DFT results

Ca2Fe5B4 in Fmmm was studied in DFT-r2SCAN, where its mean atomic volume equals 12.1 A^3/atom.
Within DFT-r2SCAN, Pb4ZrTi3O12 in I4mm is found to have a shear modulus of 43.4 GPa, an E-modulus of 110 GPa, a Poisson's ratio σ of 0.27, a mass per unit volume of 7.77 g/cm^3, a K of 50.6 GPa and a Ranganathan–Ostoja-Starzewski anisotropy index of 5.2.
Within DFT-r2SCAN, Pd3Ag2 in R-3m (remark: metallic, and in good metals electrons carry most of the heat) is found to have a B/G ratio of 3.04, a speed of longitudinal sound waves of 4.34 km/s, a v_t of 2.08 km/s, a Debye velocity of 2.34 km/s, a Debye temperature of 277 K and a lower limit of lattice thermal conductivity of 0.75 W m-1 K-1.
GaNaCl3 in P2_1/c, #14 was studied in r2SCAN + SOC, where its valence-band spin splitting Δ_v equals 0.00 meV, its coefficient α of the SOC-induced valence-band spin splitting equals 0.00 eV Å, its conduction band spin-splitting energy equals 0.00 meV and its spin-splitting parameter α of the conduction band equals 0.00 eV Å.
Y3CeNa4Se8 in R-3m, #166 was studied in r2SCAN+rVV10, where its density-of-states mass of conduction electrons equals 1.1 m0, its effective density of states for electrons at T = 300 K equals 3e+19 cm⁻³, its separation between the lowest conduction band and the next one of the same spin equals 0.00 eV, its m*_DOS,h equals 20 m0, its N_v at 300 K equals 2.2e+21 cm⁻³ and its splitting between the top valence band and the next same-spin band equals 1.53 eV.
Mn3Cs2I8 in C2/m, #12 was studied in r2SCAN+U+rVV10, where its maximum spin moment within an atomic sphere equals 4.62 μB.
Lu(CH3ON)2(HCO2)3 in C2, #5 was studied in DFT-r2SCAN, where its E(VB) − E(VB−1) equals 0.12 eV.
Rb2Er2PaTe6 in C2/m was studied in r2SCAN+rVV10 shifted to the HSE06 gap (remark: 4f levels left out), where its theoretical absorption onset relative to the band gap equals 0.29 eV, its energy at which direct absorption first reaches 10 per micrometre equals 3.75 eV, its direct absorption coefficient at 589 nm equals 0.00 per μm and its ideal PCE at 0.5 μm absorber thickness (direct transitions only) equals 9.4 %.